Formula; Case; Method; Remark; Quadrupole coupling C_Q of ¹⁷O [MHz]; Field-gradient asymmetry η
InGaZnO4 quenched into the amorphous state at 3 K ps⁻¹; "O atom (bonded to 1 Ga and 2 Zn; 3.01 Å from the defect) at interstitial H (charge -1; as H on metal; nearest metals Ga at 1.6 Å, In at 2.1 Å, Zn at 2.6 Å, Zn at 3.2 Å and Zn at 3.3 Å)"; r2SCAN meta-GGA; "such values missed their lab check; a learned potential made the glass; usually not the lowest form at this charge; includes a lasting rearrangement of the glass"; 5.19; 0.32